DFT results

r2SCAN meta-GGA run on Sr2NH (P-3m1), on the lattice of Ba2NH finished: mean nearest-neighbour (NN) spacing = 2.758 angstrom, average of the 6 shortest interatomic distances from the Sr site = 2.863 angstrom
r2SCAN meta-GGA run on Ta2W2Mo (I4mm), +3% [100] uniaxial strain, lateral dimensions fixed finished: mean nearest-neighbour (NN) spacing = 2.783 angstrom, shortest W–neighbor distance in the first coordination shell = 2.750 angstrom, maximum distance from W to its first-shell neighbors = 3.302 angstrom
r2SCAN meta-GGA run on Zr8Ni3Ge (P422), in the Zr8Si3Ge lattice finished: mean nearest-neighbour (NN) spacing = 2.740 angstrom, average of the 10 shortest interatomic distances from the Ni site = 2.780 angstrom
r2SCAN meta-GGA run on AlSiP (R3m), +2.25% biaxial strain in the (11-20) plane, other dimensions held finished: mean nearest-neighbour (NN) spacing = 2.371 angstrom, shortest Si–neighbor distance in the first coordination shell = 2.323 angstrom, maximum distance from Si to its first-shell neighbors = 2.542 angstrom
r2SCAN meta-GGA run on Sr2K2AsPO8 (Amm2), in the Sr2Ag2AsPO8 lattice finished: mean nearest-neighbour (NN) spacing = 1.830 angstrom, first-shell ⟨d⟩ at the K site = 2.501 angstrom
r2SCAN meta-GGA run on GeO2 (I-4m2) (remark: doubtful: two programs disagree under PBEsol) finished: mean nearest-neighbour (NN) spacing = 1.742 angstrom, average of the 4 shortest interatomic distances from the Ge site = 1.744 angstrom
r2SCAN meta-GGA run on RbRaF6 (Pm-3), +2% [001] uniaxial strain, lateral dimensions fixed finished: mean nearest-neighbour (NN) spacing = 2.259 angstrom, shortest Ra–neighbor distance in the first coordination shell = 2.794 angstrom, maximum distance from Ra to its first-shell neighbors = 2.828 angstrom
DFT (PBEsol) run on Ag2CoSn (P63/mmc), on the lattice of Mg2CoSn finished: mean nearest-neighbour (NN) spacing = 2.668 angstrom, average of the 11 shortest interatomic distances from the Ag site = 2.905 angstrom
r2SCAN meta-GGA run on Rh2O3(II)-type Ga2O3, ε_biax = +2% in the (100) plane, all other strains zero finished: mean nearest-neighbour (NN) spacing = 1.962 angstrom, shortest O–neighbor distance in the first coordination shell = 1.956 angstrom, maximum distance from O to its first-shell neighbors = 2.115 angstrom
r2SCAN meta-GGA run on InAl4As4Sb (R3m), in the InAl4P4Sb lattice finished: mean nearest-neighbour (NN) spacing = 2.421 angstrom, average of the 4 shortest interatomic distances from the As site = 2.444 angstrom
r2SCAN meta-GGA run on Pt5InAl4 (P4/mmm), in the Rh5InAl4 lattice finished: mean nearest-neighbour (NN) spacing = 2.593 angstrom, first-shell ⟨d⟩ at the Pt site = 2.694 angstrom
HSE06 hybrid DFT run on In2Al2NP3 (Pmm2), +3% [010] uniaxial strain, lateral dimensions fixed finished: mean nearest-neighbour (NN) spacing = 2.232 angstrom, shortest P–neighbor distance in the first coordination shell = 2.371 angstrom, maximum distance from P to its first-shell neighbors = 2.539 angstrom
r2SCAN meta-GGA run on SrSnHgO2Br2 (Cm), in the SrSnHgO2Cl2 lattice finished: mean nearest-neighbour (NN) spacing = 2.413 angstrom, first-shell ⟨d⟩ at the Br site = 3.150 angstrom
r2SCAN meta-GGA run on Sn2O3 (P21/c), in the Pb2O3 lattice finished: mean nearest-neighbour (NN) spacing = 2.112 angstrom, average of the 6 shortest interatomic distances from the Sn site = 2.424 angstrom
r2SCAN meta-GGA run on Hf4AsN2S (P-6m2), in the Hf4AuN2S lattice finished: mean nearest-neighbour (NN) spacing = 2.391 angstrom, average of the 6 shortest interatomic distances from the As site = 2.749 angstrom
r2SCAN meta-GGA run on TiGeO4 (P2/c), in the SnGeO4 lattice finished: mean nearest-neighbour (NN) spacing = 1.927 angstrom, average of the 6 shortest interatomic distances from the Ti site = 2.011 angstrom
HSE06 hybrid DFT run on HZnOF (Pnma), [100]–[010] shear strain: +3% finished: mean nearest-neighbour (NN) spacing = 1.459 angstrom, shortest F–neighbor distance in the first coordination shell = 1.881 angstrom, maximum distance from F to its first-shell neighbors = 1.881 angstrom
r2SCAN meta-GGA run on anatase TiO2, +1.5% [100] uniaxial strain, lateral dimensions fixed finished: mean nearest-neighbour (NN) spacing = 1.943 angstrom, shortest Ti–neighbor distance in the first coordination shell = 1.936 angstrom, maximum distance from Ti to its first-shell neighbors = 2.003 angstrom
r2SCAN meta-GGA run on hexagonal MoP, [11-20]–[1-100] shear strain: +1.5% finished: mean nearest-neighbour (NN) spacing = 2.449 angstrom, shortest Mo–neighbor distance in the first coordination shell = 2.449 angstrom, maximum distance from Mo to its first-shell neighbors = 2.458 angstrom
r2SCAN meta-GGA run on MoAs2 (C2/m), [001]–[010] shear strain: +2.25% finished: mean nearest-neighbour (NN) spacing = 2.540 angstrom, shortest Mo–neighbor distance in the first coordination shell = 2.566 angstrom, maximum distance from Mo to its first-shell neighbors = 3.326 angstrom
r2SCAN meta-GGA run on V3Pd2 (I4/mmm), on the lattice of V3Au2 finished: mean nearest-neighbour (NN) spacing = 2.621 angstrom, average of the 13 shortest interatomic distances from the Pd site = 2.888 angstrom
r2SCAN meta-GGA run on YPdZnGe2 (I-4m2), in the YPdZnSi2 lattice finished: mean nearest-neighbour (NN) spacing = 2.540 angstrom, average of the 5 shortest interatomic distances from the Ge site = 2.439 angstrom
r2SCAN meta-GGA run on BaCu2Al (R-3m), +2.25% uniaxial strain along [0001], other dimensions held finished: mean nearest-neighbour (NN) spacing = 2.684 angstrom, shortest Al–neighbor distance in the first coordination shell = 2.501 angstrom, maximum distance from Al to its first-shell neighbors = 2.502 angstrom
r2SCAN meta-GGA run on MoRh (P21/m), in the TaRh lattice finished: mean nearest-neighbour (NN) spacing = 2.667 angstrom, average of the 12 shortest interatomic distances from the Mo site = 2.822 angstrom